HSE06+D3(BJ) gives silicon phosphide [P-3m1, no. 164] (remark: doubtful: it includes the strain energy of another functional's geometry) an energy relative to the R-3m phase of 6.75 meV per atom.
DFT (r2SCAN) gives 2H delafossite silver aluminate an energy relative to the R-3m phase of -0.06 meV per atom.
hybrid DFT (HSE06) gives BSe [Fmm2] (remark: doubtful: it includes the strain energy of another functional's geometry) an energy relative to the R-3m phase of 15.15 meV per atom.